Calculated properties

Compound; Symmetry; System; Method; Remark; Result
gaseous Mo(NtBu)2F2; -; name: bis(tert-butylimido)difluoromolybdenum; PBE0-D3(BJ)//ωB97X-D3(BJ); not checked against measurements; "IP_vert 8.71 eV; adiabatic ionisation potential (AIP) 8.00 eV; vertical electron affinity (VEA) 0.09 eV; electron affinity E(optimized neutral) − E(optimized anion) 1.13 eV; anion VDE 1.87 eV"
aqueous cleavage of the Si-H bond of Si(SiH3)3-H (a cluster model of silicon) by HF with H3O⁺; -; with 3 extra waters treated explicitly, 1 mol L⁻¹ preassembled etchant, direct pathway involving no adduct; PBE0-D3(BJ)/SMD//B3LYP-D4; "this method missed its lab check; the change with temperature is unreliable"; log10 of the per-bond transition state theory rate in s⁻¹ at 80 °C with 1 M preformed etchant complex -5.4
the reaction Mo(HF)(NH)F3* → Mo(NH)F3* + HF* on Mo/N-terminated β-Mo2N(001); -; -; harmonic transition-state theory on RPBE//rev-vdW-DF2; -; "log₁₀ of the forward rate constant k_f (s⁻¹) at 200 °C 12.5; log₁₀ of the forward rate constant k_f (s⁻¹) at 300 °C 12.5; log₁₀ of the forward rate constant k_f (s⁻¹) at 400 °C 12.5; common logarithm of the rate constant of the back reaction in s⁻¹ per site, at 300 °C and unit coverages 12.1"
LaRu₃Si₂; P6/mmm; after r2SCAN structural relaxation; HSE06 + Boltzmann transport with a constant mean free path; "the same calculation in r2SCAN missed its lab check; the mean Hall coefficient's sign depends on the scattering that is assumed; so anisotropic that a polycrystal's value can lie far from the mean"; "ordinary Hall coefficient for B ∥ a and ω_cτ ≪ 1 at 295 K (R_H < 0 for electrons) 1.44 ×10⁻¹⁰ m³/C; ordinary Hall coefficient R_0 in the low-field limit (T = 295 K, H ∥ c, negative for electrons) -15.4 ×10⁻¹⁰ m³/C; orientationally averaged weak-field ordinary Hall coefficient at 295 K -4.18 ×10⁻¹⁰ m³/C"
diamond (carbon); -; substitutional As, charge 0, spin 1/2, about C3v symmetry, nucleus: C with 4 C at 1.54 to 1.56 Å, 2.93 Å from the atom with the most spin, mean of 3 alike; DD-PBE0 on HSE06 geometries; the cell is far too small for this state; "isotropic ¹³C hyperfine coupling constant 26.7 MHz; dipolar ¹³C hyperfine coupling constant T (A∥ = a_iso + 2T) 0.17 MHz; Voronoi atomic spin population ρ 0.008 electrons"
beta-Si3N4; P63/m; Cr on Si's site, net spin 2 μB at charge 0 and 3 μB at charge -1; DFT (r2SCAN); such values missed their lab check; "emission FWHM at 0 K for electron capture in charge state 0 0.58 eV; emission FWHM at 0 K for hole capture in charge state -1 0.58 eV"
c-silicon; -; Ca interstitial defect, M_tot = 0 μ_B at q = +2, M_tot = 1 μ_B at q = +1; DFT (r2SCAN); depends on the cell's size; "generalized coordinate change ΔQ, charge states +2/+1 0.37 amu^½ Å; peak atomic displacement for the +2/+1 charge-state pair 0.02 Å"
the reaction SiH3SiH* → SiH3* + SiH* on Si-terminated CoSi2(111); -; -; harmonic transition-state theory on RPBE//rev-vdW-DF2; an earlier saddle may be higher; "log₁₀ of the forward rate constant k_f (s⁻¹) at 200 °C 5.7; log₁₀ of the forward rate constant k_f (s⁻¹) at 300 °C 6.8; log₁₀ of the forward rate constant k_f (s⁻¹) at 400 °C 7.6; common logarithm of the rate constant of the back reaction in s⁻¹ per site, at 300 °C and unit coverages 1.8"
Rh(111) / Ir(111) heterojunction, both fcc; -; the lowest in energy of 3 small samples, listed from the bottom up, strained by up to 0.6%, close-packed rows parallel, with about 50% of the atoms exchanged at random between the two interfacial planes; PBEsol + Landauer transport; "the same calculation in r2SCAN missed its lab check on sharp joins of pure metals; the mixing is imposed, and needn't be stable"; "area-normalized resistance 0.0683 fΩ m²; mean electron reflectivity seen from the lower Rh 17.4 %; ⟨R⟩ for electrons impinging from the top Ir lead 7.05 %; area-normalised Landauer conductance, G/A 1.792 ×10¹⁵ S/m²"
wurtzite aluminum nitride; P6₃mc; C interstitial defect, charge +3, spin 1/2, about C3v symmetry, nucleus: Al with 4 N at 1.87 to 1.92 Å, 3.94 Å from the atom with the most spin, mean of 3 alike; DD-PBE0 on HSE06 geometries; "this charge is never the stable one; a lower, rearranged state exists"; "e²qQ/h of ²⁷Al 4.01 MHz; Voronoi atomic spin population ρ 0.002 electrons"
MoF6 adsorbed on Si-terminated hexagonal MoSi2(10-11); -; -; rev-vdW-DF2; the surface itself rearranges; "change in zero-point energy upon adsorption -0.04 eV; Bader net charge Q_ads -1.76 e; ΔΦ (after minus before adsorption) at one adsorbate per 1.07 nm² 0.56 eV; maximum harmonic vibrational wavenumber of the adsorbate 682 1/cm"
beta-gallium oxide; -; Na on the Ga site, lowest-energy structure taken separately for each charge; hybrid DFT (HSE06); not checked against measurements; "(0/−) level relative to the valence band maximum 1.35 eV; pressure dependence of the (0/-1) level above E_V, d(E_T − E_V)/dP 4 meV/GPa; ∂(E_CBM − ε(0/-1))/∂P 42 meV/GPa"
a-InZnO (In:Zn = 5:1); -; "In atom (neighbours O at 2.00, 2.06, 2.10, 2.18 and 2.33 Å; nearest metal In at 3.24 Å; 2.87 Å from the defect) at interstitial H (charge +1; as a hydroxyl; nearest metals In at 2.5 Å, In at 2.6 Å, In at 2.7 Å, In at 2.9 Å and In at 3.0 Å)"; LAK on r2SCAN geometries; "such values missed their lab check, which had only other elements; a learned potential made the glass"; "indium-115 quadrupolar coupling C_Q -223 MHz; quadrupole asymmetry parameter η 0.88"
Cl at the Rh(111)/TiN(111) coincidence interface with Ti-terminated TiN; -; interfacial solute density of one atom per 1.00 nm², 16:13 surface cells in coincidence at 13.9°, TiN side strained by -0.4% and -0.4%; RPBE; "the same calculation in r2SCAN missed its lab check; an idealized interface, with no sites tried inside the TiN; the conductor would break within itself first"; solute-induced change in the work of separation per solute atom in the Rice-Wang model, solute on the Rh side after fracture (negative = embrittling) -3.97 eV
amorphous InGaZnO4 of low density (5.24 g/cm³); -; O atom (neighbours Ga at 1.81 Å (which has 4 O), Ga at 1.87 Å (4 O), In at 2.23 Å (6 O)), defect-free, quenched sample 3; r2SCAN ΔSCF; "not checked against measurements; a learned potential made the glass"; O 1s core-level binding energy shift relative to the O average in the defect-free film 0.17 eV
NaCl-type MgO with 1 Be substituted for Mg per 16 formula units; -; epitaxial (111) film, 0% in-plane biaxial strain, R3m symmetry; r2SCAN+rVV10; not checked against measurements; "strain-induced energy change ΔE from the zero-stress state 0.0 meV per formula unit; average in-plane stress (tensile positive) 0.0 GPa"